First-principles data

formula	space group	case	functional	remark	result
a-Ga-Zn-O (cation ratio Ga:Zn = 1:1)	-	Zn atom (bonded to 5 O; to 4 O without the defect; 2.74 Å from the defect) at an O vacancy (charge +2; the missing O was bonded to 4 Zn; nearest metals Zn at 2.3 Å, Zn at 2.5 Å, Zn at 2.7 Å, Zn at 2.7 Å and Ga at 3.3 Å)	HSE06 on r2SCAN geometries	such values missed their lab check; a learned potential made the glass	quadrupole coupling C_Q of ⁶⁷Zn -30.8 MHz
bare amorphous Al2O3	-	surface Al atom (bonded to 3 O, and to Cl of the adsorbate; 0.2 Å below the adsorbate-free surface's top heavy atom) beside reacted ZrCl4 (split into Cl3Zr (on Al and O) and Cl (on Al)), coverage 0.90 per nm²	HSE06 ΔSCF on r2SCAN+rVV10 geometries	its lab check passed, but had no case like this; one small patch, and a learned potential made the glass; its calibration, in a metal, may not carry over; other products may be lower	core-level Al 2p3/2 binding energy (from the vacuum level of the adsorbate-free surface, calibrated to one measured line) 80.50 eV
CH3CHNCH3 adsorbate on NiAl(100), Al-terminated	-	-	detailed balance with unit sticking on rev-vdW-DF2	this method missed its lab check on binding energies	log10 of the desorption rate constant in s⁻¹ (200 °C) -7.3; log10 of the desorption rate constant in s⁻¹ (300 °C) -2.9; log10 of the desorption rate constant in s⁻¹ (400 °C) 0.2
β-Si3N4(0001) surface with 6.0 NH2 groups and 6.0 NH groups per nm²	-	etch step (*N)2Si(OH)2 + HF(g) → (*N)SiF(OH)2 + *NH (HF breaking the Si-N back bond; once the site has reacted with 1 H2O; the site also has a dative bond to *NH2), cell area 1.50 nm²	HSE06-D3(BJ)//r2SCAN+rVV10	not checked against measurements; includes the relief of any strain from the step before; other bonds change too	reaction energy (from the separated reactants to the product) -1.72 eV
a-Ga-Zn-O (cation ratio Ga:Zn = 1:5)	-	O atom (of a hydroxyl; neighbours Zn at 1.98 Å (which has 4 O), Zn at 1.98 Å (4 O), Zn at 2.15 Å (5 O); H at 0.972 Å; 0.97 Å from the defect) at interstitial H (charge -1; as a hydroxyl; nearest metals Zn at 2.4 Å, Zn at 2.5 Å, Zn at 2.5 Å, Zn at 2.8 Å and Zn at 3.1 Å)	r²SCAN	not checked against measurements; a learned potential made the glass; it may ionize in a larger cell; metals trap two of the electrons, and in HSE06 such forms are almost never as stable as charge +1; without the cell's charged background, about 0.2 eV higher per unit of positive charge; with the core hole its sign may differ	initial-state O 1s binding-energy shift (relative to its element's mean in the defect-free film) 0.76 eV; initial-state O 1s binding-energy shift (relative to the same atom without the defect) 0.69 eV
reactant complex (RC) for the ligand-exchange reaction Hf(CH3)3Cl + Al(CH3)3 → Hf(CH3)4 + Al(CH3)2Cl in the gas phase	-	total electron spin 0	ωB97X-D3(BJ)	-	Hf-Cl distance (bond that the reaction breaks) 2.37 Å; Hf-Cl Mayer bond order (bond that the reaction breaks) 1.12; Al-C distance (bond that the reaction breaks) 2.05 Å; Al-C Mayer bond order (bond that the reaction breaks) 0.73; Hf-C distance (bond that the reaction forms) 2.56 Å; Hf-C Mayer bond order (bond that the reaction forms) 0.41
m-ZrO2(-111) fluorinated to 18.0 F per nm²	-	reaction Zr* + F* + CH4(g) → Zr(CH3)* + HF(g) at a top Zr atom (originally bonded to 6 F; already out on the surface, 6.4 Å from its lattice site), for a reconstructed variant of the surface, lateral cell area 1.33 nm²	rev-vdW-DF2//r2SCAN+rVV10	not checked against measurements; includes a rearrangement of the surface; the surface has many rebuilt forms, and lower ones may exist; the surface is metastable, as it has a lower form	reaction energy of the ligand's uptake 2.76 eV
EtSH adsorbed on bare diamond(100), with symmetric dimers (2×1)	-	molecularly adsorbed at 0.99 per nm²	ωB97M-V//r2SCAN+rVV10	the same calculation in r2SCAN+rVV10 missed its lab check; at best metastable, as a reacted form is lower in r2SCAN+rVV10	adsorption energy (negative if bound) -0.35 eV
SiO2 (amorphous) with 2.1 × 10¹⁴ OSiMe3/cm² and 2.1 × 10¹⁴ OH/cm²	-	etch step (*O)3Si(OH) + HF(g) + NH3(g) → (*O)2SiF(OH) + *OH + NH3(g) (HF breaking the Si-O back bond, with NH3 as the proton's relay), initial d(Si-O) = 1.60, 1.61, 1.62, 1.65 Å at the reacting Si, 1.61 Å bond broken, cell area 1.45 nm²	HSE06-D3(BJ)//r2SCAN+rVV10 with a CCSD(T) cluster correction	not checked against measurements; one patch of a glass that a learned potential made; one site of one small amorphous model	reaction energy (from the separated reactants to the separated products) 0.86 eV; reaction energy (from the separated reactants to the adsorbed products, before desorption) 0.34 eV
fluorinated bixbyite Y2O3(111) slab with a bridging F surface density of 3.1 nm⁻²	-	etch step *YF2 + HF(g) → *YF2-F + H (on 1 O) (HF splitting its H-F bond), cell area 1.94 nm²	r2SCAN+rVV10	the product has a lower form; charges from the smooth valence density	total Bader charge of the atoms that came from the gas (with the products adsorbed) -0.11 e
rhombohedral perovskite AlLaO3	-	ruthenium at an interstitial site (Ru(i))	r²SCAN	-	distance from the Ru atom to its nearest neighbour, O (charge 0) 2.09 Å
amorphous multicomponent oxide with In, Ga and Zn cations in a mole ratio of 4:1:1	-	O atom (bonded to 2 In, 1 Ga and 1 Zn; 3.08 Å from the defect) at an O vacancy with one H 3.7 Å away (charge -1; as H on metal; the missing O was bonded to 4 In; the metals nearest to the vacant site are Ga at 1.7 Å, In at 1.7 Å, In at 1.8 Å, In at 3.2 Å and Zn at 3.6 Å)	r²SCAN	not checked against measurements; a learned potential made the glass; it may ionize in a larger cell; metals trap two of the electrons, and in HSE06 such forms are almost never as stable as charge +1; without the cell's charged background, about 0.2 eV higher per unit of positive charge; with the core hole its sign may differ	initial-state O 1s binding-energy shift (relative to its element's mean in the defect-free film) 0.24 eV; initial-state O 1s binding-energy shift (relative to the same atom without the defect) -0.11 eV
Mo	Im-3m	adsorbed atomic S on the (110) surface, (5 4 -1) vicinal slab, no reconstruction, steps ∥ [1-11], terraces 11.5 Å across, 1 S/8.1 Å of step, mid-terrace adsorption with 4-fold bonding to terrace Mo	PBEsol	converged only to about 0.04 eV	change in the work function from the clean surface's 0.02 eV
Cu diffusion along the coincidence interface of Ru(0001) with N-terminated TiN(111)	-	matched at 16:13 surface cells, rotated by 13.9°, TiN strained by 0.3% and 0.3%	r²SCAN	this method missed its lab check; an idealized interface; not relaxed in its magnetic state	segregation energy from its most stable site in bulk Ru (negative if bound) -0.79 eV
(0001) surface of ruthenium with every fcc hollow occupied by one hydrogen atom	-	N atom (in C12H31MoN4, which has no bond to the surface; bonded to C and Mo; one of 2 alike) of reacted Mo(NtBu)2(NMe2)2 (turned into C12H31MoN4 (with H from the slab, with no bond to the surface)), θ = 0.63 nm⁻²	r2SCAN+rVV10	other products may be lower	bond length N-C 1.44 Å; bond length N-Mo 1.75 Å; height above the adsorbate-free surface's top heavy atom 6.0 Å
non-crystalline Y2Si2O7	-	one N2 molecule, at one cell's bottleneck, in a ring of 2 Y, 3 Si and 5 O atoms, centred 1.71 Å from the nearest atom of the undisturbed glass, closest contact N to O 2.18 Å	r2SCAN+rVV10	not checked against measurements; a learned potential made the glass	barrier to permeation (highest point of the easiest path through the glass, relative to the free gas) 2.49 eV; barrier to diffusion (highest point of the easiest path through the glass, relative to the lowest site) 2.24 eV; zero-point correction to the barrier to permeation 0.08 eV